{"compound": "TiVAl2", "space_group": "No. 123", "system": "Ti-site Sc (Sc_Ti), 1 in 9", "method": "r2SCAN+D3(BJ)-ATM", "substitution energy [eV]": 0.4}
{"compound": "Ta5W4Ru", "system": "(110) thin film, about 9 Å thick, with Cu for the outermost Ru", "method": "HSEsol", "calculated band gap [eV]": 0.0}